crystal & space group & system & functional & remark & result \\
\hline
monoclinic zirconium oxide & P2_1/c & nearest-neighbor C(O)–Sr(Zr) pair, charge +2, at a 3-fold site of O, C1 symmetry & HSE06 at r²SCAN's lattice & the structure may be metastable in r2SCAN & mean distance from C to 2 O neighbours (for the defect's C) 1.301 Å \\
zincblende zinc(II) selenide & F-43m & point defect P(Zn), charge +1 & PBEsol (partly with r²SCAN force constants) + T-matrix & not checked against measurements; the defect's scattering is probably a little low; a charged defect's resonance can depend on the cell's size; from a small supercell, whose images affect the defect strongly & lowest resonant phonon-scattering frequency (sharp or broad, from the scattering phase shifts) 1.3 THz \\
SiF2I(ads) → SiF2(ads) + I(ads) on tetragonal MoSi2(110) (Mo/Si termination) & - & - & harmonic transition-state theory on optB88-vdW//rev-vdW-DF2 & the same calculation in rev-vdW-DF2 missed its lab check on barriers; no saddle, and the path may rise further & log10 of the forward rate constant in s⁻¹ (200 °C) 11.9; log10 of the forward rate constant in s⁻¹ (300 °C) 12.2; log10 of the forward rate constant in s⁻¹ (400 °C) 12.3; log10 of the backward rate constant in s⁻¹ (300 °C, per site at unit coverages) 13.0 \\
amorphous Ga-Zn oxide (Ga:Zn = 1:5) & - & O atom (bonded to 1 Ga and 3 Zn; 2.86 Å from the defect) at an O vacancy holding one H (charge +1; as H on metal; the missing O was bonded to 1 Ga and 2 Zn; nearest metals Zn at 1.7 Å, Zn at 1.9 Å, Ga at 2.4 Å, Zn at 2.8 Å and Zn at 2.8 Å) & LAK on r²SCAN geometries & such values missed their lab check; a learned potential made the glass & quadrupole coupling C_Q of ¹⁷O -3.11 MHz \\
Ge (Fd-3m) with Mg on 1.56% of the Ge sites (6.8×10²⁰ cm⁻³) & - & periodic array of neutral dopants, at the undoped r2SCAN lattice, no spin-orbit coupling, conduction band edge taken at L & HSE06 on r²SCAN geometries & not checked against measurements & shift on doping of the lowest level into which the conduction band edge splits 0.043 eV; spectral weight of the lowest level into which the conduction band edge splits 73 %; shift on doping of the second-lowest level into which the conduction band edge splits 0.309 eV; spectral weight of the second-lowest level into which the conduction band edge splits 11 % \\
magnesia & Fm-3m & nearest-neighbor Sc(Mg)–V(Mg) pair, charge +1, spin 1, about C2v symmetry, nucleus: O with 6 Mg at 2.07 to 2.13 Å, 2.95 Å from the atom with the most spin, mean of 2 alike & hybrid DFT (HSE06) & HSE06, which gave the structure, may spread the hole too far & principal ¹⁷O hyperfine value (smallest in size) 1.50 MHz; principal ¹⁷O hyperfine value (middle in size) 1.53 MHz; principal ¹⁷O hyperfine value (largest in size) -5.94 MHz; core-polarization part of the isotropic ¹⁷O hyperfine coupling 1.97 MHz \\
fluorinated monoclinic HfO2(-111), with 18.3 F per nm² & - & reaction Hf* + 4 F* + 4 SiCl4(g) → Hf vacancy + HfCl4(g) + 4 SiFCl3(g) at a top Hf atom (originally bonded to 6 F; already out on the surface, 6.3 Å from its lattice site), in a rebuilt form of the surface, 1.31 nm² cell & r²SCAN+rVV10 & this method missed its lab check on which materials etch; the surface has many rebuilt forms, and lower ones may exist; the surface is metastable, as it has a lower form & overall reaction energy per atom removed 1.18 eV \\
β-Si3N4(0001) substrate with reactive-site densities of 6.0 NH2/nm² and 6.0 NH/nm² & - & reaction N-H* + HfBr4 → N-HfBr3* + HBr (first ligand exchange), 1.50 nm² cell & r²SCAN+rVV10 & this method missed its lab check on barriers; a lower path may exist; the path ends above the lowest product, and the step's own rise may be far lower & overall barrier (largest rise from any state to a later one, desorption included) 1.18 eV \\
reaction Ta(CH3)3Cl2(g) + (CH3)2NNH2(g) → TaN(s) + HCN(g) + H2(g) + 4 CH3(g) + 2 HCl(g) & - & - & RPBE//rev-vdW-DF2 & this method missed its lab check, putting depositions too far uphill & electronic reaction energy 6.55 eV; reaction free energy with each gas at 1 bar (200 °C) 1.71 eV; reaction free energy with each gas at 1 bar (300 °C) 0.90 eV; reaction free energy with each gas at 1 bar (400 °C) 0.08 eV \\
zircon (ZrSiO4) & - & point defect Li(Si) & hybrid DFT (HSE06) & not converged with the cell's size; the carriers may be the host's own; a charge may not be stable; the host's gap may be too narrow & transition level above valence band (+3/+2) 0.42 eV; transition level below conduction band (+3/+2) 6.04 eV \\
amorphous In-Zn oxide (In:Zn = 1:3) & - & metal with a share of the trapped electrons at interstitial H (charge -1; with two electrons trapped on metals) & HSE06 on r²SCAN geometries & such values missed their lab check, which had only other elements; a learned potential made the glass; most sites may ionize in a larger cell; most sites include a lasting rearrangement of the glass; most sites are probably less stable than at charge +1 & size of the quadrupole coupling C_Q of ¹¹⁵In (mean over 25 sites where that is In) 236 MHz; size of the quadrupole coupling C_Q of ¹¹⁵In (lowest of 25 sites where that is In) 126 MHz; size of the quadrupole coupling C_Q of ¹¹⁵In (highest of 25 sites where that is In) 419 MHz; scatter (1σ) of the size of the quadrupole coupling C_Q of ¹¹⁵In (over 25 sites where that is In) 89 MHz; size of the quadrupole coupling C_Q of ¹¹⁵In (mean over the 7 sites where it's bonded to 3 O) 334 MHz; size of the quadrupole coupling C_Q of ¹¹⁵In (mean over the 15 sites where it's bonded to 4 O) 207 MHz \\
A-lanthanum(III) oxide & - & nearest-neighbor Hf(La)–N(O) pair, charge +1, spin 1/2, on the O site with 6 La at a mean 2.73 Å, about C1 symmetry, nucleus: La with 6 O at 2.35 to 2.75 Å and 1 N at 2.82 Å, 2.82 Å from the atom with the most spin & hybrid DFT (HSE06) & this charge is never the stable one; the isotropic part lacks core polarization & isotropic ¹³⁹La hyperfine coupling a 16.2 MHz; axial ¹³⁹La hyperfine coupling b (A∥ = a + 2b) 13.9 MHz \\
Ga-Zn-O in the amorphous phase (Ga:Zn at. ratio 1:2) & - & Zn atom (bonded to 4 O; 3.86 Å from the defect) at an O vacancy holding one H (charge +1; as H on metal; the missing O was bonded to 4 Zn; nearest metals Zn at 1.7 Å, Zn at 2.0 Å, Zn at 2.2 Å, Zn at 2.7 Å and Zn at 3.2 Å) & HSE06 on r²SCAN geometries & such values missed their lab check; a learned potential made the glass & quadrupole coupling C_Q of ⁶⁷Zn 32.7 MHz \\
m-phase ZrO2 (P21/c) containing lanthanum at 3.12% and vanadium at 3.12% of all cations & - & stress-free, one quasi-random Zr30LaVO64 cell & DFT-LDA & not checked against measurements & mean optical permittivity 5.48 \\
niobium subnitride & P-31m & V_Nb–O complex, O next to 5 Nb and 2 N & RPBE on rescaled r²SCAN geometries & not checked against measurements & binding energy of interstitial O to the vacancy (positive if they attract, without zero-point energy) 1.23 eV; binding energy of interstitial O to the vacancy (positive if they attract, with zero-point energy from r2SCAN) 1.22 eV \\
Al diffusion along the coincidence interface of Rh(111) with Si-terminated 3C-SiC(111) & - & matched at 4:3 surface cells, rotated by 30°, SiC strained by 0.7% and 0.7% & DFT (r2SCAN) & this method missed its lab check; an idealized interface & activation energy including any defect formation (along [-101]) 2.97 eV; activation energy including any defect formation (along [1-21]) 2.97 eV; activation energy in the easiest direction minus the bulk's -0.49 eV; activation energy in the easiest direction minus the bulk's, plus the segregation energy -0.57 eV \\
the product complex of the gas-phase ligand exchange NiHCl + AlH3 → NiH2 + AlH2Cl & - & triplet & ωB97M-V//ωB97X-D3(BJ) & not checked against measurements & enthalpy at 298 K relative to the separated reactants -165.2 kJ/mol \\
gaseous Mn(SiH3)(CO)5⁺ & - & doublet, cation of: pentacarbonyl(silyl)manganese & ωB97X-D3(BJ) & - & lowest Hirshfeld spin population on one carbonyl ligand -0.02; highest Hirshfeld spin population on one carbonyl ligand 0.05 \\
short-circuited bottom SrRuO3(001) (SrO-terminated) / tetragonal P4mm BaTiO3(001) / top Au(001) capacitor & - & 17 cation planes thick, ending in TiO2, cubic perovskite SrRuO3 and fcc Au strained to fit the film, abrupt single-domain model, polarized away from the top interface, reached by spontaneous reversal from the opposite polarity, at the interface that the polarization points away from & r²SCAN+rVV10 & not checked against measurements & areal density of contacts from the film's O to the electrode's Au 12.7 per nm²; shortest length of contacts from the film's O to the electrode's Au 2.40 Å; mean length of contacts from the film's O to the electrode's Au 2.40 Å; areal density of contacts from the film's Ti to the electrode's Au 25.4 per nm²; shortest length of contacts from the film's Ti to the electrode's Au 3.21 Å; mean length of contacts from the film's Ti to the electrode's Au 3.21 Å \\
SiHCl(NH2)2 + NH3 → SiH(NH2)3 + HCl (gas-phase protonolysis) & - & - & CCSD(T)//ωB97X-D3(BJ) & the same calculation in ωB97M-V missed its lab check on activation energies & transition-state enthalpy at 298 K (relative to the separated reactants, singlet path, step 1 of 2) 24.6 kJ/mol \\
heavily C-doped GaAlAs2 (P-4m2) with 3.12% substitution on the Al sublattice (3.4×10²⁰ cm⁻³) & - & ordered alloy, periodic array of neutral dopants, at the undoped r2SCAN lattice, no spin-orbit coupling & DFT (r2SCAN) & not checked against measurements; one dopant per cell can't show mixed charge states & number of free carriers per dopant in the host's bands 0.00 \\
dimerized silicon (100)-(2×1) whose dimers each carry one hydrogen atom and one OH group, the latter always on the same side of the row & - & reaction O-H* + Ti(NMe2)4 → O-Ti(NMe2)3* + HNMe2 (first ligand exchange), 1.18 nm² cell & r²SCAN+rVV10 & - & change in the cell's outward dipole (at the transition state, from the surface before the step) 0.33 e Å; Hirshfeld charge of the reacting O atom (at the transition state) -0.30 e; Hirshfeld charge of the reacting H atom (at the transition state) 0.07 e; Hirshfeld charge of the reacting Ti atom (at the transition state) 0.86 e; Hirshfeld charge of the reacting N atom (at the transition state) -0.22 e; change in the cell's outward dipole (after the step, with any gaseous product gone, from the surface before the step) 0.38 e Å \\
rhombohedral InGaZnO4 (R3m) with Sc substituting for 11.1% of the In (1.4×10²¹ dopants per cm³) & - & crystal with Ga and Zn in separate layers, periodic array of neutral dopants, at the undoped r2SCAN lattice, no spin-orbit coupling & DFT (r2SCAN) & not checked against measurements & band velocity relative to the undoped band's (corrected for the array's band folding, conduction band, at the level that one electron per dopant would reach) 0.98; spectral weight kept by the unfolded band (conduction band, at the level that one electron per dopant would reach) 97 %; share of the band on Sc (conduction band, at the level that one electron per dopant would reach) 0.8 %; share of the band on the replaced atom before doping (conduction band, at the level that one electron per dopant would reach) 3.0 % \\
amorphous 3:1:1 indium-gallium-zinc oxide & - & O atom (neighbours In at 2.08 Å (which has 5 O), In at 2.20 Å (6 O), In at 2.22 Å (5 O), In at 2.34 Å (5 O); 2.47 Å from the defect) at an O vacancy (charge +2; the missing O was bonded to 3 In and 1 Zn; nearest metals In at 2.2 Å, In at 2.4 Å, Zn at 2.7 Å, In at 2.7 Å and Zn at 2.9 Å) & r²SCAN ΔSCF & not checked against measurements; a learned potential made the glass; without the cell's charged background, about 0.2 eV higher per unit of positive charge & core-level O 1s binding-energy shift (relative to its element's mean in the defect-free film) 0.50 eV \\
amorphous In-Ga-Zn oxide (In:Ga:Zn = 2:3:1) & - & O atom (bonded to 1 In and 2 Ga; 2.84 Å from the defect) at interstitial H (charge +1; as a hydroxyl; nearest metals Ga at 2.3 Å, Ga at 2.6 Å, In at 2.6 Å, In at 3.0 Å and Ga at 3.0 Å) & LAK on r²SCAN geometries & such values missed their lab check; a learned potential made the glass & quadrupole coupling C_Q of ¹⁷O 4.90 MHz \\
atomistic model 2 of SiO2 on the (111) surface of silicon & - & Si dangling bond (backed by three Si, a centre of the Pb family) (charge -1; 1.2 Å into the Si from the interface; nearest its centre are Si at 0.0 Å, Si at 2.4 Å and Si at 2.4 Å) in a stack & PBEsol on HSE06 geometries & atoms' shifts narrowly missed their lab check; one small model of the interface & initial-state Si 2p binding-energy shift caused by the defect (mean over 2 atoms 3.9 Å from the defect's centre) -0.37 eV; initial-state Si 2p binding-energy shift caused by the defect (one atom 4.0 Å from the defect's centre) -0.35 eV; initial-state Si 2p binding-energy shift caused by the defect (mean over 2 atoms 4.1 Å from the defect's centre) -0.40 eV; initial-state O 1s binding-energy shift caused by the defect (mean over 2 atoms 4.1 Å from the defect's centre) -0.33 eV; initial-state Si 2p binding-energy shift caused by the defect (one atom 4.2 Å from the defect's centre) -0.39 eV \\
In-Zn-O in the amorphous phase (In:Zn at. ratio 1:2) & - & Zn atom (neighbours O at 1.94, 2.02 and 2.03 Å; H at 1.64 Å; nearest metal Zn at 2.62 Å; 1.64 Å from the defect) at an O vacancy with one H 3.9 Å away (charge -1; as H on metal; the missing O was bonded to 1 In and 3 Zn; the metals nearest to the vacant site are In at 1.7 Å, Zn at 1.8 Å, In at 2.4 Å, In at 2.5 Å and Zn at 3.2 Å) & DFT (r2SCAN) & such values missed their lab check; a learned potential made the glass; it may ionize in a larger cell; metals trap two of the electrons, and in HSE06 such forms are almost never as stable as charge +1; includes a lasting rearrangement of the glass & quadrupole coupling C_Q of ⁶⁷Zn -16.7 MHz; field-gradient asymmetry η 0.87 \\
Sc,H-codoped polar orthorhombic HfO2 (Pca2₁) with Sc on 6.25% of cation sites and H on 3.12% of anion sites & - & stress-free, one quasi-random Hf30Sc2O62H2 cell, uniform polarization reversal with the polar and spacer layers swapping roles & DFT (PBEsol) & the same calculation in r2SCAN+rVV10 missed its lab check; another path to the same state is lower; real films switch at far lower fields & intrinsic coercive field from the path's steepest slope (forward) 18.1 MV/cm; intrinsic coercive field from the path's steepest slope (backward) 15.4 MV/cm \\
Ga interstitial in a-TiO2 & - & charge +3, Fermi level at mid-gap, mean over cells' lowest sites & HSE06 on r²SCAN geometries & not checked against measurements; a learned potential made the glass & solution energy (against a free Ga atom) -6.67 eV \\
adsorbate-free Ni(111) surface & - & ordered monolayer of the thiol C10H5F17S (R-SH → RS* + ½ H2, R = 1H,1H,2H,2H-perfluorodecyl), 2.4 molecules per nm², 1 per cell & r²SCAN+rVV10 on rev-vdW-DF2 geometries & not checked against measurements; uncertain by about 0.2 μB & change in the ferromagnetic slab's spin moment on coating -0.3 μB per molecule \\
bare NiAl(110) & - & ordered monolayer of the phosphonic acid C8H19O3P (R-PO(OH)2 → RPO3* + H2, R = octyl), 4.33 molecules per nm², 1 per cell & rev-vdW-DF2 & this kind of calculation missed its lab check; such tilts were far too large & tilt of the tails from the surface normal 41 degrees \\
Zr-site-substituted BaZrO3 in the perovskite structure (1 C per 8 f.u.) & - & stress-free, space group Cm, pseudocubic axes a ≤ b ≤ c, single domain at 0 K and fixed strain & DFT-LDA & not checked against measurements; the cell is polar, so this may be a frozen ferroelectric's response & permittivity between fields of ±1 MV/cm (along c) 38.3; polarization induced by 1 MV/cm (along c, in the stiffer sense) 3.23 μC/cm²; energy density stored at 1 MV/cm (along c, in the stiffer sense) 1.62 J/cm³; polarization induced by 1 MV/cm (along c, in the softer sense) 3.37 μC/cm²; energy density stored at 1 MV/cm (along c, in the softer sense) 1.71 J/cm³ \\